With r2SCAN+rVV10, we obtain for orthorhombic Zr$_{2}$K$_{2}$O$_{5}$ (space group Pnna) an enthalpy of formation of -3.11 eV/atom.